Simulation summary

[rev-vdW-DF2//r2SCAN+rVV10] amorphous HfO2 with 6.7 OH per nm², reaction O-H* + Hf(NMe2)4 → O-Hf(NMe2)3* + HNMe2 (Hf(NMe2)4 = tetrakis(dimethylamido)hafnium) at a full inhibitor layer of octylphosphonic acid (bound by OctPO3H2 + OH* → PC8H17O3* + H* + H2O; 5.0 per nm²), 1.19 nm² cell (remark: not checked against measurements; from a constrained structure, not a true saddle; one patch of a glass that a learned potential made; the reference layer relaxed to a lower form): transition-state level, with the zero of energy at the separated reactants = 15.78 eV, activation energy from the adsorbed state = 16.30 eV, transition-state energy difference between the inhibited and uninhibited surfaces (inhibited − uninhibited, each at its best site) = 17.45 eV
[rev-vdW-DF2//r2SCAN+rVV10] amorphous Al2O3 with 7.2 F per nm², reaction Hf(NEtMe)4 → Hf(NEtMe)3* + NEtMe* (Hf(NEtMe)4 = tetrakis(ethylmethylamido)hafnium), 2.22 nm² cell (remark: r2SCAN+rVV10 missed its lab check on barriers; one patch of a glass that a learned potential made; the slab has a lower form): transition-state level, with the zero of energy at the separated reactants = -1.81 eV
[rev-vdW-DF2//r2SCAN+rVV10] clean ruthenium (0001) surface, reaction Ru(tmm)(CO)3 → Ru(tmm)(CO)2* + CO* (Ru(tmm)(CO)3 = tricarbonyl(trimethylenemethane)ruthenium) at a full inhibitor layer of p-toluidine (bound by toluidine → C7H8N* + ½ H2; 1.9 per nm²), less one molecule per cell,, in-plane cell area 1.57 nm² (remark: not checked against measurements; an unconfirmed saddle): transition-state level, with the zero of energy at the separated reactants = -2.87 eV, activation energy from the adsorbed state = 0.52 eV, transition-state energy difference between the inhibited and uninhibited surfaces (inhibited − uninhibited, each at its best site) = 0.46 eV
[r2SCAN+rVV10] molybdenum (110) surface with an ordered (2×1) oxygen adlayer in three-fold hollows at half-monolayer coverage, reaction Ru(tmm)(CO)3 → RuC6H6O2* + CO* (Ru(tmm)(CO)3 = tricarbonyl(trimethylenemethane)ruthenium), in-plane cell area 1.12 nm² (remark: this method missed its lab check on barriers): transition-state level, with the zero of energy at the separated reactants = -0.46 eV
[rev-vdW-DF2//r2SCAN+rVV10] clean TiN(100), reaction [C6H5N]H* + MoO2(acac)2 → [C6H5N]MoO2(acac)* + Hacac (MoO2(acac)2 = bis(acetylacetonato)dioxomolybdenum) at a full inhibitor layer of aniline (bound by aniline → C6H6N* + ½ H2; 4.5 per nm²), less one molecule per cell,, in-plane cell area 1.78 nm² (remark: not checked against measurements; its electronic state is in doubt; the top may be a constrained point on the way into the layer): transition-state level, with the zero of energy at the separated reactants = -0.15 eV
[rev-vdW-DF2//r2SCAN+rVV10] clean copper (111) surface, reaction [C6H5O]* + HfCl4 → Cl* + [C6H5O]HfCl3 at a full inhibitor layer of phenol (bound by phenol → C6H5O* + ½ H2; 4.7 per nm²), in-plane cell area 1.48 nm² (remark: not checked against measurements; a lower path may exist; from a constrained structure, not a true saddle; the top may be a constrained point on the way into the layer): transition-state level, with the zero of energy at the separated reactants = 0.77 eV
[ωB97M-V//r2SCAN+rVV10] OH-terminated amorphous SiO2 (4.1 OH nm⁻²), reaction RuCpEt(CO)2 → Ru(C5H5)Et(CO)* + CO (RuCpEt(CO)2 = dicarbonyl(cyclopentadienyl)(ethyl)ruthenium) at a full inhibitor layer of bis(dimethylamino)dimethylsilane (bound by SiMe2(NMe2)2 + H* → SiC4H12N* + C2H7N; 2.1 per nm²), in-plane cell area 1.45 nm² (remark: not checked against measurements; from a constrained structure, not a true saddle; one patch of a glass that a learned potential made; the slab has a lower form): transition-state level, with the zero of energy at the separated reactants = 1.61 eV, activation energy from the adsorbed state = 2.44 eV, transition-state energy difference between the inhibited and uninhibited surfaces (inhibited − uninhibited, each at its best site) = 0.50 eV
[optB88-vdW//r2SCAN+rVV10] clean iridium (111) surface, reaction Hf(NMe2)4 → C8H23HfN4* + H* (by C-H scission; Hf(NMe2)4 = tetrakis(dimethylamido)hafnium) at a full inhibitor layer of (dimethylamino)trimethylsilane (bound by SiMe3(NMe2) → SiC5H14N* + ½ H2; 1.9 per nm²), in-plane cell area 1.59 nm² (remark: not checked against measurements): transition-state level, with the zero of energy at the separated reactants = 0.30 eV, activation energy from the adsorbed state = 1.33 eV, transition-state energy difference between the inhibited and uninhibited surfaces (inhibited − uninhibited, each at its best site) = 2.80 eV, reaction energy to the adsorbed products, relative to the separated reactants = -0.14 eV
[rev-vdW-DF2//r2SCAN+rVV10] hydroxylated wurtzite ZnO(0001), with 5.6 bridging OH per nm², reaction HfCl4 → HfCl3* + Cl* at a full inhibitor layer of butanethiol (bound by BuSH + OH* → C4H9S* + H2O; 5.5 per nm²), less one molecule per cell,, 1.44 nm² cell (remark: not checked against measurements; the polar slab has an unscreened field; the top may be a constrained point on the way into the layer; the top of the way in, as none of the reaction's own was located): transition-state level, with the zero of energy at the separated reactants = 0.72 eV
[rev-vdW-DF2//r2SCAN+rVV10] (0001) surface of wurtzite CoO bearing 5.7 bridging OH groups per square nanometre, representing cobalt native oxide, reaction MoO2Cl2 → MoO2Cl* + Cl* at a full inhibitor layer of acetylacetone (enol) (bound by Hacac + OH* → C5H7O2* + H2O; 2.8 per nm²), less one molecule per cell,, in-plane cell area 1.40 nm² (remark: not checked against measurements; from a constrained structure, not a true saddle; this method nearly closes the oxide's gap): transition-state level, with the zero of energy at the separated reactants = -2.31 eV, transition-state energy difference between the inhibited and uninhibited surfaces (inhibited − uninhibited, each at its best site) = -0.24 eV
[r2SCAN+rVV10] clean c-TaN(100), distorted, reaction Hf(NMe2)4 → Hf(NMe2)3* + NMe2* (Hf(NMe2)4 = tetrakis(dimethylamido)hafnium) at a full inhibitor layer of ethanol (bound by EtOH → C2H5O* + ½ H2; 7.8 per nm²), in-plane cell area 1.54 nm² (remark: not checked against measurements; a structure isn't fully relaxed; from a constrained structure, not a true saddle; its electronic state is in doubt; the ideal slab's distortion is peculiar to this cell; the inhibitors move aside, over an unknown barrier): transition-state level, with the zero of energy at the separated reactants = 3.97 eV, activation energy from the adsorbed state = 4.55 eV, transition-state energy difference between the inhibited and uninhibited surfaces (inhibited − uninhibited, each at its best site) = 7.30 eV
[HSE06-D3(BJ)//r2SCAN+rVV10] amorphous MoO3 with 4.1 OH per nm² (a model of molybdenum's native oxide), reaction O-[C4H12NSi]* + Ru(EtCp)2 → O-Ru(EtCp)* + [C4H12NSi]EtCp (Ru(EtCp)2 = bis(ethylcyclopentadienyl)ruthenium) at a full inhibitor layer of bis(dimethylamino)dimethylsilane (bound by SiMe2(NMe2)2 + H* → SiC4H12N* + C2H7N; 2.0 per nm²), less one molecule per cell,, 1.46 nm² cell (remark: not checked against measurements; from a constrained structure, not a true saddle; its electronic state is in doubt; one patch of a glass that a learned potential made): transition-state level, with the zero of energy at the separated reactants = 2.86 eV